Computed values

crystal	space group	functional	remark	formation energy per atom [eV atom⁻¹]	lab value
AlCoRu	Cmcm, orthorhombic	LDA	-	-0.17	-
Ga2In6Mn	P-62m, hexagonal	GGA-PBEsol	doubtful: it relaxed to a cell whose proportions differ from the given one's by over 8%	0.10	-
Au2GaInSe4	I-42m, tetragonal	r²SCAN	-	-0.36	-
HgMg3Se8Zn4	P3m1, trigonal	vdW-DF3-opt1	doubtful: it includes the strain energy of another functional's geometry	-0.80	-
Ni4CuAgAl6	C2/m	GGA-PBEsol	-	-0.47	-
yavapaiite-type BaGeP2O8	C2/m	vdW-DF-cx	-	-2.45	-
IrMo2	I4/mmm, tetragonal	RPA@r2SCAN	-	-0.11	-
Bi3In5P2	I-4m2, tetragonal	MACE-MPA-0 (machine-learned potential)	-	-0.03	-
Ba2Ca8ZnCd	I4/mmm	optB88-vdW	-	-0.09	-
IrNiSrZn	R3m, rhombohedral	MS2	doubtful: it includes the strain energy of another functional's geometry	-0.13	-
Br3Cl3CsGeSc	P1, triclinic	LAK	doubtful: it includes the strain energy of another functional's geometry	-1.82	-
S6SeTeZn8	Pm, monoclinic	HSE	-	-0.89	-
GaAg3	Pm-3m	RPA@r2SCAN	-	0.01	-
C2InSeTi4	P-6m2, hexagonal	HSE	-	-1.03	-
LaRuP	P4/nmm	GAM	-	-0.85	-
AlBaCuSi2	I-4m2, tetragonal	SevenNet-l3i5 (machine-learned potential)	-	-0.34	-
La2PtPdP2	P-6m2	r²SCAN	-	-1.51	-
GeTiV	P-62m, hexagonal	HSE	doubtful: it includes the strain energy of another functional's geometry	-0.68	-
AgPS	Pnma, orthorhombic	PET-OMat-S (machine-learned potential)	-	-0.12	-
CsZnSb	P-6m2	HSE	-	-0.47	-
As2Cu3O8	P-1, triclinic	r2SCAN+rVV10	not the ground state; doubtful: it includes the strain energy of another functional's geometry	-1.12	As2Cu3O8 (P21/c): formation enthalpy -1522.6 kJ/mol, or -1.2139 eV/atom (298 K)
NbRh5	Cmmm, orthorhombic	r²SCAN	-	-0.38	-
MgGeN2	P3m1	RPA@r2SCAN	-	-0.49	-
HfTe	I41md, tetragonal	PET-OMat-S (machine-learned potential)	-	-0.64	-
HfPt2S6	R-3, rhombohedral	vdW-DF3-opt2	-	-0.84	-
I5KLi3Tl	Cm, monoclinic	MACE-MPA-0 (machine-learned potential)	-	-1.28	-
BaCu2P4	I4/mmm	GGA-PBEsol	-	-0.49	-
BaS3 (barium trisulfide)	Aea2, orthorhombic	r²SCAN	-	-1.28	-
CdHgTe2	R3m, rhombohedral	r²SCAN	-	-0.38	-
TiWCu	P4/nmm	LAK	doubtful: it includes the strain energy of another functional's geometry	-0.08	-
LuNbS4	C2/c, monoclinic	SevenNet-l3i5 (machine-learned potential)	-	-1.25	-
Zr3ScAu4	I4mm	r²SCAN	-	-0.62	-